dimer-reconstructed Si(100)-(2×1) surface with each dimer atom capped by one Br, etch step (*Si)2SiBr2 + HBr(g) → (*Si)SiBr3 + *SiH (HBr breaking the Si-Si back bond; once the site has reacted with 1 Br2), 1.18 nm^2 surface supercell by r²SCAN+rVV10 (remark: not checked against measurements; includes the strain of a crowded layer; one ligand starts as a bridge to another atom) => adsorption energy before reaction (negative if bound) -0.24 eV
Ga-As bond oxidation by H₂O₂ + H₃O⁺ (aqueous, Ga(OH)₂(H₂O)-AsH₂ cluster as a model for GaAs), 3 extra explicit H2O, preassociated etchant at 1 mol/L, multistep oxidation by ωB97M-V/SMD//B3LYP-D4 (remark: this method missed its lab check; the change with temperature is unreliable; B3LYP-D4 and ωB97M-V disagree, so the saddle may be misplaced; probably too high, as this functional overestimates saddles with a long O-O bond; the metal has fewer neighbors than in many solids, so may react far more easily than its film; the metal may hold too few waters; ωB97M-V's barriers on metals are below measured ones) => Gibbs energy barrier at 80 °C (largest rise from the reactants or any minimum reached first) 120.4 kJ/mol, log10 of the Eyring rate per bond in s⁻¹ (80 °C, 1 mol/L of preassociated etchant) -4.9